DFT results

compound	symmetry	system	functional	remark	calculated band gap [eV]	experiment
4Hb-tantalum disulfide	-	+1.5% uniaxial strain parallel to [1-100]	rMGGAC	-	0.00	-
C$_{18}$H$_{10}$Cl$_2$As$_2$	No. 14	-	DD-r2SCANH	-	4.52	-
La$_4$AgS$_7$	No. 12	+2.4% biaxial (010) strain at constant perpendicular cell length	HSE06	doubtful: a missing or small moment may come from starting with too little spin, or none	0.00	-
Nb$_3$Mo$_3$PbGe	No. 146	-	vdW-DF3-opt1	-	0.00	-
NbAuGa	No. 187	-	PBEsol	-	0.00	-
Sc$_5$GeSeS$_4$	No. 12	-	HSE06	-	0.00	-
Sn7S2Se2Te3	R-3m	-1.2% biaxial strain in the (0001) plane	r2SCAN	-	0.00	-
beta-lithium phosphate	-	-1% uniaxial strain parallel to [100]	mBEEF	-	7.35	unstrained Li3PO4 (γ, Pnma): band gap = 8.0 eV (single crystal)
CdIn$_2$GeAs$_4$	No. 121	-	r2SCAN	doubtful: the gap is so narrow that the bands may be crossed or inverted	0.07	-
scheelite hafnium germanate	-	(110) plane strained biaxially by +2.4%	MN12-L	-	4.99	-
C$_5$FeO$_5$	No. 15	(100) plane strained biaxially by -1.2%	HSE06+D3	-	4.89	-
Nb2Ru3Sn2	R3m	+0.75% shear strain between [1-100] and [11-20]	HSE06	-	0.73	-
GeSb$_4$S$_7$	No. 164	+1.5% biaxial (0001) strain at constant perpendicular cell length	LDA	-	0.27	-
ordered Ge$_{0.5}$Si$_{0.5}$O$_2$	No. 216	-	GW (G₀W₀@HSE06)	-	8.54	-
o-Ni$_4$B$_3$	-	at 9 GPa	SCAN	-	0.00	-
CoNi	No. 12	-	HSE06	-	0.00	-
C4H3N3	Pc	+4.5% uniaxial strain along [001], other dimensions held	DD-r2SCANH	-	7.45	-
Sc$_2$S$_2$Se	No. 71	-	HSE06	-	2.14	-
Sr$_3$Sb$_2$O$_8$	No. 166	(0001) plane strained biaxially by +1%	evGW@r2SCAN	-	5.69	-
C12H8AgN5O3	C2	at 1 GPa	HISS	-	3.69	-
TaMoAuAl$_5$	No. 25	-	PBEsol	-	0.00	-
WRh$_3$	No. 221	-	HSE06	-	0.00	-
bismuth sulfide	No. 11	-	DD-r2SCANH	-	1.77	Bi2S3 (Pnma): band gap = 1.3 eV (298 K)
Pd$_2$Fe$_3$Co$_2$	No. 44	-	PBEsol	-	0.00	-